Calculated properties

[HSE06 hybrid DFT] Rb2SrMgSb2 [P-4m2, #115], in the Rb2CaMgSb2 lattice: computed direct gap E_g,dir = 1.850 eV